First-principles data

## CdTi4(AsO4)6 [P-1]
r2SCAN results
density ρ: 3.95 g/cm³
E_compound − E_competing phases: 17 meV/atom
atomization energy per atom: 5.00 eV/atom

## LaBi12Sc11O36 [P1]
r2SCAN results
density ρ: 7.38 g/cm³
atomization energy per atom: 5.49 eV/atom

## Ti2AgC [P4/nmm, tetragonal]
r2SCAN results
density ρ: 6.41 g/cm³
atomization energy per atom: 5.46 eV/atom
density of states at the Fermi level: 0.50 per eV per atom

## T-phase Mg8Zn9Al3
r2SCAN results
density ρ: 4.21 g/cm³
E_compound − E_competing phases: -10 meV/atom
atomization energy per atom: 2.01 eV/atom
density of states at the Fermi level: 0.18 per eV per atom

## V9Ru3Au4 [P4mm, tetragonal]
r2SCAN results
density ρ: 11.14 g/cm³
E_compound − E_competing phases: 102 meV/atom
atomization energy per atom: 4.85 eV/atom
density of states at the Fermi level: 0.59 per eV per atom

## RbNa2Pd3P2 [R-3m, rhombohedral]
r2SCAN results
density ρ: 4.96 g/cm³
E_compound − E_competing phases: 67 meV/atom
atomization energy per atom: 3.25 eV/atom
density of states at the Fermi level: 0.32 per eV per atom

## K2TaNbO6 [P-1, triclinic]
r2SCAN results
density ρ: 4.58 g/cm³
E_compound − E_competing phases: 57 meV/atom
atomization energy per atom: 6.11 eV/atom

## Cu2GaBTe4 [I-4, tetragonal]
r2SCAN+rVV10 results
density ρ: 6.19 g/cm³
E_compound − E_competing phases: 87 meV/atom
atomization energy per atom: 3.54 eV/atom

## ZrTiNbO6 [P21/c, monoclinic]
r2SCAN results
density ρ: 5.54 g/cm³
E_compound − E_competing phases: 43 meV/atom
atomization energy per atom: 7.01 eV/atom
density of states at the Fermi level: 0.25 per eV per atom

## KMn5Ge3 [P4/mmm, tetragonal]
r2SCAN results
density ρ: 5.34 g/cm³
E_compound − E_competing phases: 69 meV/atom
atomization energy per atom: 3.31 eV/atom
density of states at the Fermi level: 0.34 per eV per atom

## GeTa2O6 [C2/c, monoclinic]
r2SCAN results
density ρ: 7.77 g/cm³
atomization energy per atom: 6.78 eV/atom

## LiMgGaP2 [Fdd2, orthorhombic]
r2SCAN results
density ρ: 2.84 g/cm³
E_compound − E_competing phases: 81 meV/atom
atomization energy per atom: 3.25 eV/atom

## BaO [P63/mmc, hexagonal]
r2SCAN+rVV10 results
density ρ: 5.19 g/cm³
E_compound − E_competing phases: 69 meV/atom
atomization energy per atom: 5.30 eV/atom
expt.: BaO (Fm-3m): cohesive energy 983 kJ/mol (298.15 K, enthalpy of atomisation at 298 K); BaO (rock salt, Fm-3m): density 5.992 g/cm³ (298 K, X-ray density)

## NiPd2Ag2Al2 [I4/mmm]
r2SCAN results
density ρ: 8.89 g/cm³
E_compound − E_competing phases: 9 meV/atom
atomization energy per atom: 4.22 eV/atom
density of states at the Fermi level: 0.29 per eV per atom

## Pd5B2 [C2/c, monoclinic]
r2SCAN results
density ρ: 10.58 g/cm³
E_compound − E_competing phases: 8 meV/atom
atomization energy per atom: 4.96 eV/atom
density of states at the Fermi level: 0.31 per eV per atom
expt.: density 10.684 g/cm³ (X-ray)

## Sr4GeSi [R-3m, rhombohedral]
LAK results
density ρ: 3.31 g/cm³
E_compound − E_competing phases: 0 meV/atom

## C54 TiGe2
PBEsol results
density ρ: 6.90 g/cm³
E_compound − E_competing phases: -60 meV/atom
density of states at the Fermi level: 0.36 per eV per atom
expt.: density 6.69 g/cm³ (TiSi2 type, X-ray)

## InSb3O6(PO4)2 [R-3m, rhombohedral]
rev-vdW-DF2 results
density ρ: 4.73 g/cm³
E_compound − E_competing phases: 23 meV/atom

## La3AlN [P63/mmc, hexagonal]
r2SCAN results
density ρ: 5.71 g/cm³
E_compound − E_competing phases: 32 meV/atom
atomization energy per atom: 4.89 eV/atom
density of states at the Fermi level: 0.57 per eV per atom

## TiNi5Pt5ZnAl8 [I-4m2, tetragonal]
r2SCAN results
density ρ: 9.99 g/cm³
atomization energy per atom: 5.13 eV/atom
density of states at the Fermi level: 0.46 per eV per atom

## RbLiCa2I6 [P-1, triclinic]
r2SCAN+rVV10 results
density ρ: 3.72 g/cm³
E_compound − E_competing phases: 40 meV/atom
atomization energy per atom: 3.26 eV/atom

## CaN4 [I41/amd, tetragonal]
PBEsol results
density ρ: 2.03 g/cm³
E_compound − E_competing phases: 48 meV/atom
density of states at the Fermi level: 0.41 per eV per atom

## BeIn15As15Se [R3m, rhombohedral]
HSEsol results
density ρ: 5.67 g/cm³
E_compound − E_competing phases: 27 meV/atom

## RbY3Te8 [P21/c]
r2SCAN+rVV10 results
density ρ: 5.79 g/cm³
E_compound − E_competing phases: 1 meV/atom
atomization energy per atom: 4.10 eV/atom

## Ca5Y2O8 [C2/m]
r2SCAN results
density ρ: 3.80 g/cm³
E_compound − E_competing phases: 62 meV/atom
atomization energy per atom: 6.13 eV/atom

## Ta9N4 [R-3m, rhombohedral]
r2SCAN results
density ρ: 15.66 g/cm³
E_compound − E_competing phases: 15 meV/atom
atomization energy per atom: 7.92 eV/atom
density of states at the Fermi level: 0.38 per eV per atom

## Mg2IrZn [Fm-3m]
r2SCAN+rVV10 results
density ρ: 8.27 g/cm³
E_compound − E_competing phases: 108 meV/atom
atomization energy per atom: 3.49 eV/atom
density of states at the Fermi level: 0.36 per eV per atom

## BeGa19Nb4PO40 [P1, triclinic]
r2SCAN results
density ρ: 5.47 g/cm³
E_compound − E_competing phases: 64 meV/atom
atomization energy per atom: 5.30 eV/atom

## Mg2NiB6 [Pbam, orthorhombic]
r2SCAN results
density ρ: 3.59 g/cm³
E_compound − E_competing phases: 24 meV/atom
atomization energy per atom: 5.21 eV/atom
density of states at the Fermi level: 0.20 per eV per atom

## CaInSn2N2 [P-3m1, trigonal]
r2SCAN+rVV10 results
density ρ: 6.30 g/cm³
E_compound − E_competing phases: 131 meV/atom
atomization energy per atom: 3.93 eV/atom
density of states at the Fermi level: 0.12 per eV per atom

## K2Sr2Mg5Ti2Sb6TeO30 [P3, trigonal]
r2SCAN+rVV10 results
density ρ: 4.89 g/cm³
E_compound − E_competing phases: 28 meV/atom
atomization energy per atom: 5.02 eV/atom

## SrLaMgFeO6 [P21/m]
r2SCAN+rVV10 results
density ρ: 5.90 g/cm³
E_compound − E_competing phases: -55 meV/atom
atomization energy per atom: 5.80 eV/atom